crystal	case	functional	remark	result
ZrO2(001) (monoclinic, clean surface)	ordered monolayer of the amine C10H6F17N (R-NH2 → RNH2*, R = 1H,1H,2H,2H-perfluorodecyl), 1.86 molecules/nm², 1 per cell	rev-vdW-DF2	-	number of tail bonds in the gauche conformation 0 per cell; average number of bonds to the surface 1 per molecule; N(molecule)–Zr(surface) bond length 2.40 Å
uncoated RuAl(110) substrate	ordered monolayer of the carboxylic acid C12H25NO2 (R-COOH → RCOO* + ½ H2, R = 11-aminoundecyl), 5.32 molecules/nm², 2 per cell	rev-vdW-DF2	r2SCAN+rVV10's magnetism here may be an artefact	number of tail bonds in the gauche conformation 0 per cell; average number of bonds to the surface 2 per molecule; average adsorbate–substrate bond length d(O–Al) 1.89 Å; average adsorbate–substrate bond length d(O–Ru) 2.15 Å
(111) face of bare aluminum	ordered monolayer of the sulfonic acid C8H18O3S (R-SO3H → RSO3* + ½ H2, R = octyl), 3.63 molecules/nm², 1 per cell	rev-vdW-DF2	-	number of tail bonds in the gauche conformation 0 per cell; average number of bonds to the surface 2 per molecule; average adsorbate–substrate bond length d(O–Al) 1.94 Å
uncoated GaN(10-10) substrate	ordered monolayer of the phosphonic acid C11H25O3P (R-PO(OH)2 → RPO3H* + H*, R = undecyl, H* on a surface anion), 3.04 molecules/nm², 1 per cell	rev-vdW-DF2	protons moved, so the layer isn't quite the equation's product	number of tail bonds in the gauche conformation 0 per cell; average number of bonds to the surface 2 per molecule; average adsorbate–substrate bond length d(O–Ga) 1.85 Å
bare Ta(110)	ordered monolayer of the carboxylic acid C12H22O2 (R-COOH → RCOO* + ½ H2, R = undec-10-enyl), 4.35 molecules per nm², 1 per cell	rev-vdW-DF2	a carboxylate has bent over, and binds through its carbon too	number of tail bonds in the gauche conformation 0 per cell; average number of bonds to the surface 9 per molecule; average adsorbate–substrate bond length d(O–Ta) 2.32 Å; average adsorbate–substrate bond length d(C–Ta) 2.50 Å
bare rutile TiO2(110)	ordered monolayer of the sulfonic acid C18H38O3S (R-SO3H → RSO3* + H*, R = octadecyl, H* on a surface anion), 2.61 molecules/nm², 1 per cell	rev-vdW-DF2	sensitive to the slab's thickness	number of tail bonds in the gauche conformation 0 per cell; average number of bonds to the surface 2 per molecule; average adsorbate–substrate bond length d(O–Ti) 2.09 Å
uncoated MgO(100) substrate	ordered monolayer of the carboxylic acid C9H18O2 (R-COOH → RCOO* + H*, R = octyl, H* on a surface anion), 4.55 molecules/nm², 2 per cell	rev-vdW-DF2	-	number of tail bonds in the gauche conformation 0 per cell; average number of bonds to the surface 2 per molecule; average adsorbate–substrate bond length d(O–Mg) 2.04 Å